Computed values

Calculations on a (111)-oriented rock-salt SrO/BaO superlattice (period of 2 + 2 cation planes, relaxed to zero stress) with LDA (remark: not checked against measurements) yield a mixing enthalpy at 0 K relative to 0.5 rock-salt SrO + 0.5 rock-salt BaO of 43.0 meV per formula unit.